First-principles data

LiAuP2 in C2/m, (010) surface, 4.8 Å film by TM => electron affinity (EA) 3.35 eV
KTaO3 in R-3, (11-20) surface, 8.1 Å film by DFT (PBEsol) => electron affinity (EA) 2.35 eV